Simulation summary

Q: What does r2SCAN meta-GGA give for the (112) surface plane of scheelite-type sodium neodymium tungstate (space group I-4)?
A: The r²SCAN adsorption energy E_ads of molecularly adsorbed H₂ is -0.18 eV.

Task: estimate the r2SCAN meta-GGA result for the (0001) surface plane of SrGeTeO₆ (space group P312).
Answer: r²SCAN adsorption energy E_ads of molecularly adsorbed H₂ -0.16 eV

Q: What does r2SCAN meta-GGA give for the (011) surface plane of NaTa₃O₈ (space group Ibam)?
A: The r²SCAN adsorption energy E_ads of molecularly adsorbed H₂ is -0.10 eV.

Q: What does r2SCAN meta-GGA give for the (010) surface of In5P3Te3 (space group Pmm2)?
A: The r²SCAN adsorption energy E_ads of molecularly adsorbed H₂ is -0.07 eV.